Q: What does PBEsol give for a dilute Cr solute in Ti5Al2C3 (space group R-3m)?
A: The solution energy of Cr on the Ti site is 0.36 eV, the solution energy of Cr on the Ti site at saturation is 0.40 eV and the misfit volume of substitutional chromium on the titanium sublattice is -5.7 Å3.

Task: estimate the PBEsol result for Cr in dilute solid solution in Ti<sub>2</sub>CN (space group R-3m).
Answer: solution energy of Cr on the Ti site 0.63 eV, solution energy of Cr on the Ti site at saturation 0.98 eV and misfit volume of substitutional chromium on the titanium sublattice -2.6 Å3